First-principles data

* W<sub>4</sub>Al<sub>3</sub> [No. 139]: PET-OMat-S (machine-learned potential) (remark: without LO-TO splitting) highest optical phonon frequency at Γ 366 cm⁻¹